Task: estimate the vdW-DF2 result for ZnMe2 adsorbed on bare Rh(111) (coverage 1.01 per nm², reacted: split into ZnCH3 (on Rh) and CH3 (on Rh), 1 Zn-C bond opened).
Answer: minimum C-Rh distance between adsorbate C and surface Rh 2.13 angstrom